Simulation summary

DFT-r2SCAN run on Ag2BaMg4 (No. 136) (remark: metallic, and in good metals electrons carry most of the heat) finished: bulk/shear modulus ratio = 2.36, v_l = 3.84 km/s, speed of sound (transverse waves) = 2.00 km/s, average sound velocity = 2.24 km/s, θ_D = 228 K, minimal lattice thermal conductivity (k_min) = 0.51 W m-1 K-1
r²SCAN+rVV10 run on ClFRbTl (No. 156) finished: energy separation ΔE to the next valence band = 0.86 eV